DFT results

[rev-vdW-DF2] O2 on a (2×2)-O overlayer at fcc hollows on Pt(111), θ_O = 1/4 ML, molecular adsorption, coverage 0.94 nm⁻²: shortest bond from adsorbate O to surface Pt = 2.09 Å